Formula  Case  Theory  Remark  Result
CO(ads) on O-precovered Ru(0001) with an O areal density of 7.9 × 10^14 cm⁻²  simulation cell of 1.02 nm² in the surface plane  r2SCAN+rVV10//rev-vdW-DF2  the same calculation in rev-vdW-DF2 missed its lab check on clean surfaces  adsorption energy (negative if bound) -1.84 eV; change in adsorption energy from the clean surface (positive if weaker) 0.38 eV
SiMe3(NEt2) adsorbed on Si(100)-(2×1), with one OH and one H on each dimer, and every OH on the same side of the row  non-dissociative adsorption, θ = 0.85 nm⁻²  rev-vdW-DF2//r2SCAN+rVV10  not checked against measurements  adsorption energy (negative if bound) -0.81 eV